DFT results

HSE06-D3(BJ)//r2SCAN+rVV10 with a ωB97M-V cluster correction run on β-Si3N4(0001) with 6.0 NH2 and 6.0 NH per nm², etch step (*N)2(*NH)SiF + H2O(g) → (*N)2SiF(OH)···*NH2 (H2O adding across the Si-N back bond (to *NH); biaxially strained by +4%), 1.62 nm² cell (remark: r2SCAN+rVV10 missed its lab check on barriers) finished: E(TS) − E(adsorbed reactants) = 1.63 eV, E(TS) − E(separated reactants) = 1.22 eV, ΔE‡_rev = 0.70 eV
r2SCAN+rVV10 run on hydroxylated α-Al2O3(0001), with 15.3 bridging OH per nm², reaction O-H* + SiMe3Cl → O-SiMe3* + HCl (first ligand exchange), 1.37 nm² cell (remark: this method missed its lab check on barriers; a lower path may exist) finished: surface reaction barrier from the adsorbed reactant, E_act = 1.76 eV, apparent activation energy (TS relative to the separated reactants) = 1.24 eV, ΔE‡_overall, largest rise from any state to a subsequent one, desorption step included = 1.76 eV
optB88-vdW//r2SCAN+rVV10 run on clean (111) surface of copper, reaction Ru(chd)(CO)3 → Ru(chd)(CO)2* + CO* (Ru(chd)(CO)3 = tricarbonyl(1,3-cyclohexadiene)ruthenium), 0.88 nm² cell (remark: r2SCAN+rVV10 missed its lab check on barriers; a lower, reacted state exists) finished: E_TS − E_IS, with the adsorbed state as initial state (IS) = 0.19 eV
optB88-vdW//r2SCAN+rVV10 run on amorphous WO3 with 4.1 OH per nm² (a model of tungsten's native oxide), reaction H2 → H* + H*, 1.46 nm² cell (remark: r2SCAN+rVV10 missed its lab check on barriers; one patch of a glass that a learned potential made) finished: E_TS − E_IS, with the adsorbed state as initial state (IS) = 1.81 eV, apparent barrier (transition state vs. separated reactants) = 1.70 eV
r2SCAN+rVV10 run on amorphous SiO2 with 4.1 OH/nm², reaction O-SiMe2(NMe2)* + H2O → O-SiMe2(OH)* + HNMe2 (co-reactant's ligand exchange; following O-H* + SiMe2(NMe2)2 → O-SiMe2(NMe2)* + HNMe2; the grafted Si is bonded to one O of the surface), 1.45 nm² cell (remark: this method missed its lab check on barriers; a higher saddle may lie on the way; one patch of a glass that a learned potential made; the saddle covers only a later part of the step) finished: surface reaction barrier from the adsorbed reactant, E_act = 0.66 eV, apparent activation energy (TS relative to the separated reactants) = 0.08 eV, barrier for the back reaction of the adsorbed products = 0.87 eV, ΔE‡_overall, largest rise from any state to a subsequent one, desorption step included = 0.66 eV
HSE06-D3(BJ)//r2SCAN+rVV10 run on Si(100)-(2×1) with two H per dimer, one on each dimer atom, reaction Si-H* + RuCpEt(CO)2 → Si-Ru(C5H5)(CO)2* + C2H6 (RuCpEt(CO)2 = dicarbonyl(cyclopentadienyl)(ethyl)ruthenium), 1.18 nm² cell (remark: r2SCAN+rVV10 missed its lab check on barriers; a lower path may exist) finished: E_TS − E_IS, with the adsorbed state as initial state (IS) = 1.99 eV, apparent barrier (transition state vs. separated reactants) = 1.36 eV
RPBE//r2SCAN+rVV10 run on clean Si(001) 2×1, reaction SiHCl3(g) → SiCl3* + H* (dissociative adsorption; SiCl3 goes to the Ge atom and H to the Si atom) at the two atoms of one dimer (bare Si and bare Ge), 2.36 nm² cell (remark: r2SCAN+rVV10 missed its lab check on barriers) finished: surface reaction barrier from the adsorbed reactant, E_act = 0.49 eV, apparent activation energy (TS relative to the separated reactants) = 0.70 eV, backward reaction barrier = 1.86 eV, overall kinetic barrier (largest cumulative energy climb between any state and a later one) = 0.70 eV
rev-vdW-DF2//r2SCAN+rVV10 run on bare Ge(100), with buckled dimers (p(2×2)), reaction Hf(NEtMe)4 → Hf(NEtMe)3* + NEtMe* (dissociative adsorption), 1.28 nm² cell (remark: r2SCAN+rVV10 missed its lab check on barriers; a lower path may exist; crowded by its periodic images) finished: surface reaction barrier from the adsorbed reactant, E_act = 0.76 eV, apparent activation energy (TS relative to the separated reactants) = -1.34 eV, backward reaction barrier = 0.30 eV, overall kinetic barrier (largest cumulative energy climb between any state and a later one) = 0.76 eV
rev-vdW-DF2//r2SCAN+rVV10 run on adsorbate-free m-HfO2(001), etch step CH3Cl(g) → CH3 (on 1 O) + Cl (on 2 Hf) (CH3Cl breaking its C-Cl bond), 1.06 nm² cell (remark: not checked against measurements; the surface is metastable, as it has a lower form) finished: forward activation barrier starting from the adsorbed reactant = 1.63 eV, energy of the transition state relative to the isolated reactants = 0.87 eV, backward reaction barrier = 2.65 eV
r2SCAN+rVV10 run on bare Mo(110), reaction Me* → CH2* + H* (ligand's decomposition on a metal; following CH4 → Me* + H), 1.12 nm² cell finished: ΔE‡ = 0.68 eV, backward reaction barrier = 0.89 eV
r2SCAN+rVV10 run on H-covered 4H-SiC(0001) with bilayer steps, reaction H* + H* → H2(g) (recombinative desorption) at two neighbouring atoms of a step's edge (C-H and C-H), 2.62 nm² cell (remark: this method missed its lab check on barriers; a higher saddle may lie on the way; a spin crossing wasn't calculated; the saddle covers only part of the step) finished: ΔE‡ = 4.53 eV
ωB97M-V//r2SCAN+rVV10 run on amorphous Ta2O5 with 4.7 OH per nm², reaction AcOH → OAc* + H* (by O-H scission; AcOH = acetic acid), 1.27 nm² cell (remark: r2SCAN+rVV10 missed its lab check on barriers; one patch of a glass that a learned potential made; the slab has a lower form) finished: E_TS − E_IS, with the adsorbed state as initial state (IS) = 0.44 eV, apparent barrier (transition state vs. separated reactants) = -1.10 eV
HSE06-D3(BJ)//r2SCAN+rVV10 run on Cu2O(100) with 5.6 bridging OH per nm² (a model of copper's native oxide), carrying the product of O-H* + RuO4 → O-RuO3(OH)*, reaction RuO3(OH)* + H2 → RuHO3* + H2O, 1.43 nm² cell (remark: not checked against measurements; a higher saddle may lie on the way; a lower path may exist; a spin crossing wasn't calculated; its electronic state is in doubt; the precursor's own reaction is doubtful) finished: E_TS − E_IS, with the adsorbed state as initial state (IS) = 1.48 eV, apparent barrier (transition state vs. separated reactants) = 1.37 eV
RPBE//r2SCAN+rVV10 run on bare TiN(100) surface, reaction Mo(NtBu)2(NMe2)2 → C12H29MoN4* + H* (by C-H scission, with the H going to the surface's N; Mo(NtBu)2(NMe2)2 = bis(tert-butylimido)bis(dimethylamido)molybdenum), 1.78 nm² cell (remark: r2SCAN+rVV10 missed its lab check on barriers; other bonds change too) finished: E_TS − E_IS, with the adsorbed state as initial state (IS) = 1.86 eV, apparent barrier (transition state vs. separated reactants) = 2.35 eV
RPBE//r2SCAN+rVV10 run on CaF2(111) slab, ligand transfer F* + AlCl(CH3)2 → Cl* + AlF(CH3)2, which hands Cl to a top Ca atom (originally bonded to 7 F), 1.52 nm² cell (remark: r2SCAN+rVV10 missed its lab check on barriers; a higher saddle may lie on the way; a lower path may exist) finished: forward activation barrier starting from the adsorbed reactant = 0.80 eV, energy of the transition state relative to the isolated reactants = 0.20 eV, E_TS − E_products(ads) = 1.21 eV, max_(i<j) (E_j − E_i) along the reaction path, including desorption = 0.81 eV
r2SCAN+rVV10 run on uncovered W(110) surface, reaction C5H5* + H* → CpH (ligand's removal by adsorbed hydrogen; following CpH → C5H5* + H*), 1.13 nm² cell (remark: not checked against measurements) finished: ΔE‡ = 0.95 eV, barrier for the back reaction of the adsorbed products = 0.15 eV, ΔE‡_overall, largest rise from any state to a subsequent one, desorption step included = 3.69 eV